DFT (r2SCAN) run on regular O atom near the a-HfO2/a-InGaZn4O7 interface, 0.1 Å into the amorphous InGaZn4O7 from interface 2, total charge +1, reaction: O-H → H on another O, sought towards the channel's middle (remark: one path at one site in one model; not checked against measurements) finished: forward barrier = 0.51 eV, reverse barrier = 0.53 eV, reaction energy (final less initial state) = -0.02 eV
rev-vdW-DF2 run on CH2CHCHCH* → CH2CHCCH* + H* on Ru(10-15) (remark: this method missed its lab check) finished: activation barrier from the adsorbed reactant = 0.38 eV